Within r2SCAN meta-GGA, triclinic Ca(PF6)F in P-1 is found to have an elastic modulus c24 of 2.6 GPa, an elastic modulus c25 of 2.0 GPa, an elastic modulus c26 of -20.8 GPa, an elastic modulus c34 of -8.8 GPa, an elastic modulus c35 of -9.1 GPa and an elastic modulus c36 of -0.6 GPa.
Within r2SCAN meta-GGA, orthorhombic intermetallic Li2Ga in Cmcm is found to have a shear modulus G of 31.2 GPa, an E-modulus of 72.3 GPa, a Poisson's ratio of 0.16, a density of 3.03 g/cc, a K of 34.6 GPa and a universal elastic anisotropy (AU) of 2.4.
Within r2SCAN meta-GGA, TaNbVRh in P4mm is found to have a computed energy band gap of 0.0 eV.
Within r2SCAN+rVV10, WTeSe in P-3m1 is found to have a CBM effective mass of 0.47 m0.
Within r2SCAN meta-GGA, cubic perovskite BaGeO3 in Pm-3m is found to have an average Bader volume of Ba of 19.2 Å3, an average Bader volume of Ge of 6.6 Å3 and an average Bader volume of O of 11.4 Å3.
tetragonal intermetallic Ga2Al2Sn in P4/mbm was studied in r2SCAN meta-GGA, where its volume-normalized absorption cross section of a small nanosphere in water (400–700 nm) equals 2.6 μm²/μm³ and its volume-normalized absorption cross section of a small nanosphere in water (700–1350 nm) equals 0.62 μm²/μm³.
Within r2SCAN meta-GGA, orthorhombic BiZn2O2(PO4) in Pnma is found to have an elastic modulus c44 of 31.4 GPa, an elastic modulus c55 of 48.9 GPa and an elastic modulus c66 of 21.7 GPa.
Within r2SCAN meta-GGA, Na2CrZr2Se6 in C2/m is found to have a b-axis hole mass mh,b of 2.1 m0, an effective mass of holes at 10° to the a-axis of 2.3 m0 and a hole effective mass at 10° from the normal to the ab plane of 8.1 m0.
monoclinic C6H9Cl3O in P21/c was studied in r2SCAN+rVV10, where its computed minimum direct energy gap equals 3.95 eV.
Within r2SCAN+rVV10, monoclinic La6GeAs2Te3 in C2/m is found to have a ħω_p of 3.32 eV, a root-mean-square Fermi velocity of 6.05 ×10⁵ m/s, a resistivity–mean free path product (ρλ) of 27.7 ×10⁻¹⁶ Ω m², a smallest principal plasma frequency of 3.05 eV, a maximum plasma frequency of 3.49 eV and a ρλ product along the best axis of 25.5 ×10⁻¹⁶ Ω m².
RbNa2B6O10Br in Pnma was studied in r2SCAN + spin-orbit coupling, where its spin-orbit-induced spin splitting in the valence band equals 0.00 meV, its valence-band spin-splitting coefficient α equals 0.00 eV Å, its CB spin splitting equals 0.00 meV and its conduction-band spin-splitting constant α equals 0.00 eV Å.
Within r2SCAN+rVV10, Ca3BiTe4 in I4/mmm is found to have an imaginary part of the interband dielectric function at 0.5 eV of 0.25, an imaginary part of the interband dielectric function at 0.75 eV of 0.20, an imaginary part of the interband dielectric function at 1 eV of 0.14, an imaginary part of the interband dielectric function at 1.25 eV of 0.12, an imaginary part of the interband dielectric function at 1.5 eV of 0.09 and an imaginary part of the interband dielectric function at 2 eV of 0.07.
orthorhombic intermetallic La3Ag2Ga9 in Immm was studied in r2SCAN meta-GGA, where its per-atom electron population of the occupied La(5d) states equals 2.2, its DOS-weighted average of E − EF over occupied La 5d states equals -2.65 eV, its per-atom electron population of the occupied La(4f) states equals 0.2, its DOS-weighted average of E − EF over occupied La 4f states equals -1.80 eV, its per-atom electron population of the occupied Ag(4d) states equals 9.7 and its DOS-weighted average of E − EF over occupied Ag 4d states equals -5.45 eV.
monoclinic Ba3SbAs in P21/c was studied in r2SCAN+rVV10, where its enthalpy of formation equals -1.3 eV atom⁻¹.
tetragonal YSc2GaC (yttrium scandium gallium carbide) in P4/mmm was studied in r2SCAN meta-GGA, where its volume-normalized absorption cross section of a small nanosphere in water (400–700 nm) equals 12 μm²/μm³ and its volume-normalized absorption cross section of a small nanosphere in water (700–1350 nm) equals 3.9 μm²/μm³.
Within r2SCAN+rVV10 shifted to the HSE06 gap, monoclinic ordered Sr0.5Ca0.5PbCl4 in P2/m is found to have a direct absorption onset at α = 1 μm⁻¹ of 5.00 eV, a computed E_onset − Eg of 0.50 eV, a direct absorption onset at α = 10 μm⁻¹ of 5.46 eV, an absorption coefficient at 589 nm from direct transitions of 0.00 per μm and an ideal solar cell efficiency η (thickness L = 0.5 μm, direct absorption) of 0.0 %.